DFT results

Compound, Space group, Theory, Remark, Electronic density of states near the Fermi level (within about 0.4 eV) [states/eV per atom]
Mg₂La₄TlGaN₂, "I4/mmm, #139", LDA, -, 0.528
Zn₃CdAs₈, "P3̄m1, #164", PBEsol, doubtful, 0.391